RPBE on r²SCAN geometries predicts that K_Ni in a-Ni50Ta50 (mean over sites) (remark: not checked against measurements; a learned potential made the glass; some hops differ from the host atom's; only 1 site gave a value; sites were chosen for an easy hop of the host's atom) has a binding energy with an adjacent nickel vacancy, positive when binding is favorable of 0.14 eV.